{"formula": "monoclinic HfO2", "sg": "P21/c", "case": "Sn on Hf's site next to Sr on Hf's site", "xc": "r2SCAN", "remark": "the host may rearrange around Sn_Hf–Sr_Hf(0); the host may rearrange around Sr_Hf(0)", "pair binding energy for (Sn_Hf–Sr_Hf)⁰ formed from Sn_Hf⁰ + Sr_Hf⁰ (positive = bound) [eV]": 0.37}
{"formula": "Pb2(SO4)F2", "sg": "C2/c", "case": "point defect H_i", "xc": "DD-RSH-CAM", "trap level Et − Ev (−/+) [eV]": 4.25, "trap depth Ec − Et (−/+) [eV]": 2.26}
{"formula": "LaSbO4", "sg": "P21/c", "case": "point defect N_O, site 4e at 0.26 0.56 0.47, in the growth that favours it most", "xc": "r2SCAN with HSE06 band edges", "E_form at the VBM (q = +1) [eV]": 3.49, "E_form at the VBM (q = 0) [eV]": 3.72, "E_form at the VBM (q = -1) [eV]": 5.80}
{"formula": "Ge3SeS2", "sg": "P21/m", "case": "(1 0 -2) face, Ge termination above GeS, from the bulk band edges", "xc": "HSE06", "E_vac − E_CBM [eV]": 3.74}
{"formula": "InGaSeS", "sg": "P-3m1", "xc": "r2SCAN+rVV10", "exfoliation energy (E_exf) [meV/Å^2]": 15.4, "energy of exfoliation [meV per atom]": 48, "vacuum level difference between the two sides of the monolayer [eV]": 0.53, "monolayer thickness between outermost atomic centers [angstrom]": 4.97}
{"formula": "Sr4Ir0.5Pd0.5O6", "sg": "R-3c", "case": "randomly mixed alloy", "xc": "r2SCAN", "mean abs. μ_spin in Ir spheres [Bohr magnetons]": 0.47}
{"formula": "SrBiO3", "sg": "C2/c", "case": "point defect V_O, site 8f at 0.18 0.03 0.37", "xc": "HSE06", "trap level Et − Ev (2−/0) [eV]": 1.08, "trap depth Ec − Et (2−/0) [eV]": 0.31}
{"formula": "rutile SnO2", "sg": "P42/mnm", "case": "diffusion of the W_Sn-V_Sn complex, q=-2", "xc": "r2SCAN", "migration barrier height along [0 0 1] [eV]": 3.88, "highest saddle-point energy for solute jumps [eV]": 3.60, "upper bound for the barrier height of long-range 3-D migration [eV]": 5.66}
{"formula": "La3Au3Sb4", "sg": "I-43d", "case": "(1 0 0) face, half a layer of La2Au2 termination above 2 Sb, from the bulk band edges", "xc": "HSE06", "ionization potential (IP) [eV]": 4.33}
{"formula": "Sc3PN", "sg": "Cmcm", "case": "(0 0 1) face, ScP termination above Sc and, on the other side, Sc termination above N", "xc": "r2SCAN", "average surface formation energy [J/m²]": 1.53, "azimuthally averaged mean surface stress (tensile > 0) [N/m]": 1.2}
{"formula": "ferroelectric LiTaO3", "sg": "R3c", "case": "point defect Mo_Li, in the growth that favours it most", "xc": "r2SCAN with HSE06 band edges", "remark": "further charges may be stable", "E_form at the VBM (q = +5) [eV]": -14.71, "E_form at the VBM (q = +4) [eV]": -12.16, "E_form at the VBM (q = +3) [eV]": -9.36, "E_form at the VBM (q = +2) [eV]": -6.23, "E_form at the VBM (q = +1) [eV]": -2.03, "E_form at the VBM (q = 0) [eV]": 2.44}
{"formula": "Cu2InAlS4", "sg": "I-42m", "case": "point defect Cr_Cu", "xc": "HSE06", "trap level Et − Ev (0/+) [eV]": 0.94, "trap depth Ec − Et (0/+) [eV]": 0.82}
{"formula": "Rb2PdF6", "sg": "Fm-3m", "case": "point defect S_F", "xc": "r2SCAN with HSE06 band edges", "zero-phonon line for hole capture in charge state -1 [eV]": 4.15, "Franck-Condon shift dFC for capture of a hole by a center of charge -1 [eV]": 0.56, "average phonon energy ⟨ħω⟩ for hole trapping at a defect of charge -1 [meV]": 41, "lower-bound Huang-Rhys factor for capture of a hole by the defect with charge -1": 13.4, "classical NMP hole-capture barrier (initial charge state -1) [eV]": 5.83, "emission peak energy for radiative hole capture in charge state -1 [eV]": 3.60}
{"formula": "BaHfN2", "sg": "P4/nmm", "case": "point defect V_Hf, in the growth that favours it most", "xc": "r2SCAN with HSE06 band edges", "remark": "further charges may be stable", "E_form at the VBM (q = -3) [eV]": 8.66, "E_form at the VBM (q = -4) [eV]": 10.32}
{"formula": "SrTaF7", "sg": "P21/m", "case": "point defect F_i, in the growth that favours it most", "xc": "r2SCAN with HSE06 band edges", "remark": "further charges may be stable", "defect formation energy E^f for a mid-gap Fermi level [eV]": 0.27}
{"formula": "CoSbS3", "sg": "Pnma", "case": "point defect H_i", "xc": "r2SCAN with HSE06 band edges", "unpaired-electron count n_unp at a net charge of +1": 0.00, "unpaired-electron count n_unp at a net charge of 0": 1}